First-principles data

r2SCAN on r2SCAN+rVV10 geometries gives a surface Hf atom (bonded to 4 O and 2 F, and to F of the adsorbate; 1.1 Å below the adsorbate-free surface's top heavy atom) beside intact adsorbed hexafluoroacetylacetone (enol) on monoclinic HfO2 with a fluorinated (001) face carrying bridging fluorine at an areal density of 7.6 nm⁻² (coverage = 0.95/nm2) (remark: one of several forms of this termination; the surface is metastable, as it has a lower form; at best metastable, as a reacted form is lower) a ground-state QTAIM charge of Hf of 2.69 e and a final-state Bader charge of Hf, including the core-hole charge of 2.85 e.